Simulation summary

Task: estimate the r2SCAN-D4//PBE0-D3(BJ) result for the gas-phase reaction Zn(acac)2(NH2Me) → Zn(acac)2 + MeNH2 (acac: acetylacetonato) (remark: not checked against measurements).
Answer: bond dissociation enthalpy, ΔH_298 47.8 kJ mol⁻¹

Task: estimate the rev-vdW-DF2 result for SiH<sub>3</sub>CH<sub>3</sub>* → SiH<sub>2</sub>CH<sub>3</sub>* + H* on W(110) (remark: not checked against measurements).
Answer: reaction energy relative to isolated adsorbed species, without coadsorbate interactions -0.35 eV

Q: What does B2GP-PLYP-D3(BJ)//ωB97X-D3(BJ) give for the gas-phase dissociative ionization e⁻ + SnMe(OH)2 → SnMe(OH) + OH⁺ + 2 e⁻ (remark: not checked against measurements)?
A: The thermochemical threshold E<sub>th</sub>(0 K) is 15.30 eV.

Task: estimate the r2SCAN+rVV10 result for a 5-atom Cu cluster on bare CoSi2(111), ending in a Si-Co-Si trilayer (unreacted with the surface) (remark: this method missed its lab check; a larger cell may hold a lower, longer shape).
Answer: energy of the heaped or upright form less the flat-lying form 1.48 eV

Task: estimate the harmonic transition-state theory on RPBE//rev-vdW-DF2 result for the reaction NbCp(CO)2* → Nb(CO)2* + (Cp)* on Si-terminated NbSi2(10-12) (remark: a much lower path may exist; DFT didn't follow the whole path).
Answer: log10 k<sub>f</sub>(200 °C) in s⁻¹ -5.5, log10 k<sub>f</sub>(300 °C) in s⁻¹ -1.9, log10 k<sub>f</sub>(400 °C) in s⁻¹ 0.7 and common logarithm of the rate constant of the back reaction in s⁻¹ per site, at 300 °C and unit coverages 0.0

Task: estimate the HSE06 on r2SCAN geometries result for a Zn atom (bonded to 4 O; 3.58 Å from the defect) at an O vacancy holding one H (charge +1; as H on metal; the missing O was bonded to 1 In, 1 Ga and 2 Zn; nearest metals Zn at 1.6 Å, In at 2.0 Å, Ga at 2.5 Å, Zn at 3.1 Å and Zn at 3.3 Å) in amorphous In-Ga-Zn-O (In:Ga:Zn = 1:1:2) (remark: such values missed their lab check; a learned potential made the glass; includes a lasting rearrangement of the glass).
Answer: nuclear quadrupole coupling constant C_Q of ⁶⁷Zn 17.4 MHz

Task: estimate the B3LYP-D4/C-PCM result for the solute Si(OH)<sub>3</sub>-OHf(OH)<sub>3</sub> in liquid H2O (before any attack on the bond shown by the dash).
Answer: r(Si–O_leaving) 1.604 angstrom

Q: What does r2SCAN ΔSCF give for an In atom (neighbours O at 2.05, 2.13, 2.16, 2.17 and 2.31 Å; nearest metal Ga at 3.10 Å; 2.26 Å from the defect) at an O vacancy (charge +2; the missing O was bonded to 2 In and 2 Ga; nearest metals In at 2.3 Å, Ga at 2.5 Å, In at 2.6 Å, Ga at 3.0 Å and Ga at 3.3 Å) in low-density amorphous structure of InGaZnO<sub>4</sub> at 5.53 grams per cubic centimetre (remark: not checked against measurements; a learned potential made the glass; without the cell's charged background, about 0.2 eV higher per unit of positive charge)?
A: The In 3d core-level binding energy shift relative to the In average in the defect-free film is 0.52 eV.